DFT results

orthorhombic Cs$_{2}$HgTe$_{2}$ (space group Pbam) by DFT (PBEsol) => B$_{0}$ 11 GPa
trigonal In$_{5}$GaAs$_{6}$ (space group P31m) by r2SCAN meta-GGA => B$_{0}$ 60 GPa